Calculated properties

Q: What does r2SCAN give for In₂GeS₄ [I4̄m2] (under 2 GPa)?
A: The a is 5.347 Å, the unit cell dimension c is 10.26 Å, the volumetric mass density is 4.873 g cm⁻³, the mean NN distance is 2.548 Å, the shortest center-to-vertex distance in the Ge coordination polyhedron is 2.578 Å and the largest Ge–ligand distance in the first coordination shell is 2.674 Å.

Task: estimate the r2SCAN result for WCo₄NiSi₉ [R3m] (under uniaxial strain of -2.4% in the [11̄00] direction).
Answer: a 3.726 Å, unit cell dimension c 47.19 Å, volumetric mass density 6.316 g cm⁻³, mean NN distance 2.275 Å, shortest center-to-vertex distance in the Ni coordination polyhedron 2.310 Å and largest Ni–ligand distance in the first coordination shell 2.473 Å

Task: estimate the r2SCAN result for Sn₄Zn₂S₃Se₃ [C2/m] (under 4.5 GPa).
Answer: a 20.59 Å, b-axis length 3.919 Å, unit cell dimension c 6.815 Å, volumetric mass density 6.008 g cm⁻³, mean NN distance 2.718 Å and shortest center-to-vertex distance in the S coordination polyhedron 2.526 Å

Task: estimate the PBEsol result for ZrMnGe [I4/mmm] (under uniaxial strain of +0.75% in the [001] direction).
Answer: a 3.744 Å, unit cell dimension c 13.65 Å, volumetric mass density 7.596 g cm⁻³, mean NN distance 2.570 Å, shortest center-to-vertex distance in the Zr coordination polyhedron 2.728 Å and largest Zr–ligand distance in the first coordination shell 2.967 Å

Task: estimate the PBEsol result for Hf₄Ru₃Co [Pmmm] (ε_biax = -1% in the (001) plane).
Answer: a 3.155 Å, b-axis length 4.456 Å, unit cell dimension c 9.070 Å, volumetric mass density 14.01 g cm⁻³, mean NN distance 2.730 Å and shortest center-to-vertex distance in the Co coordination polyhedron 2.729 Å

Q: What does r²SCAN+D3(BJ) give for V₃Se₂Te₄ [P3m1] (NM calculation)?
A: The a is 3.477 Å, the unit cell dimension c is 20.44 Å, the volumetric mass density is 6.372 g cm⁻³ and the mean NN distance is 2.616 Å.

Task: estimate the HSE06+D3 result for PF₃ [Ama2] (remark: doubtful: two programs disagree under rev-vdW-DF2).
Answer: a 8.025 Å, b-axis length 8.136 Å and unit cell dimension c 4.471 Å

Q: What does r2SCAN give for NiAs-type AuSn (ε_biax = +2% in the (0001) plane)?
A: The a is 4.448 Å, the unit cell dimension c is 5.522 Å, the volumetric mass density is 11.08 g cm⁻³, the mean NN distance is 2.838 Å, the shortest center-to-vertex distance in the Au coordination polyhedron is 2.761 Å and the largest Au–ligand distance in the first coordination shell is 2.916 Å.
Experiment gives unstrained AuSn (δ, P63/mmc) a = 4.323, c = 5.517 Å and a density of 11700 kg/m³.